DFT results

Si-site Sb (Sb(Si)) in 3R-CaSi2 (12.5% Sb-doped, under -1.2% (0001) epitaxial strain) was studied in PBE, where its electronic density of states near the Fermi level (within about 0.4 eV) equals 0.320 states/eV per atom.

Within PBE, beta-Ga2O3 (100) (space group C2/m, #12) (thickness t = 12.1 Å) is found to have a surface energy σ of 0.47 J/m².